{"compound": "Ca2BiFeO6", "space_group": "C2/m", "method": "r2SCAN+U", "modulus of the Fe atomic spin moment with SO coupling [μB]": 3.95}
{"compound": "Sr2Pt3AgAs4", "space_group": "P-4m2", "method": "DFT-r2SCAN", "ΔHf [eV/atom]": -0.79}